H/Si(001)-(2×1), band of the Ge-B stretch of BH2 bonded to two Ge (mixed with the skeletal bend at Ge bonded to B, Ge and two Si; the lower in wavenumber of 2 such; one mode per cell) at the reacting site after the step BH3(g) + H* → BH2* + H2(g) (at a surface Ge atom next to Ge), 2.4 nm² supercell / r2SCAN+rVV10 (remark: the product may have lower forms) / avg. bond length (stretching bonds): 2.193 Å / Cartesian harmonic force constant k coupling the two atoms along their bond: 3.6 eV/Å² / assigned motion's contribution to the vibrational band: 69 %
amorphous SiO₂ surface with 4.1 OH groups per nm², band of the O-H stretch of OH bonded to Si (2 modes per cell) at the reacting site after the step O-H* + O-HfCl3* → (O)2HfCl2* + HCl (earlier: HfCl4 binds at O-H and loses Cl as HCl), 1.5 nm² supercell / PBEsol (remark: one small patch, and a learned potential made the glass; the product may have lower forms) / avg. bond length (stretching bonds): 0.971 Å
(0001) surface of β-Si₃N₄ bearing 6.0 NH₂ and 6.0 NH per square nanometer, band of the symmetric N-H stretch of weakly hydrogen-bonded NH2 bonded to Si (2 modes per cell) at the reacting site after the step Mo(CO)6 → Mo(CO)5* + CO, 1.5 nm² supercell / rev-vdW-DF2 (remark: the product may have lower forms) / avg. bond length (stretching bonds): 1.019 Å